{"formula": "hexagonal lithium phosphide", "case": "biaxially strained by +1.5% in the (11-20) plane", "xc": "PET-OMat-S (machine-learned potential)", "E(ε) − E(0) [meV/atom]": 2.032, "mean biaxial stress (tension positive) [GPa]": 1.434}